DFT results

- Ag solute at the Σ9(221)[1-10] STGB in bcc Mo, areal solute density 1/0.89 nm⁻²: r²SCAN (remark: this method missed its lab check) energy change on moving the solute from a substitutional site in bulk Mo to the most stable segregation site -1.13 eV